Formula & Symmetry & Case & Method & Remark & Result & observed \\
\hline
TbNi₂B₂C & I4/mmm & interstitial H atom (Hᵢ) & r²SCAN & 4f moments left out & interstitial hydrogen binding energy -0.64 eV; effective volume of one added hydrogen atom 3.7 Å3; change in total magnetization of the cell upon insertion of one H atom 0.00 Bohr magnetons & - \\
monoclinic Li₂SO₄ & - & - & r²SCAN & - & formation energy per atom -2.04 eV per atom & formation enthalpy = -343.33 kcal/mol (β) \\